PBE+D3(BJ) predicts that In2S3 (R-3m) (uniaxial strain ε = +2% along [1-100]) has an energy relative to the unstrained cell of 2.424 meV/atom and a uniaxial stress, positive in tension of 1.757 GPa.
LAK predicts that W3Ge2Si4 (Cm) (+0.75% (100) biaxial strain) (remark: doubtful) has a density of states within about 0.2 eV of the Fermi level of 0.076 states/eV per atom.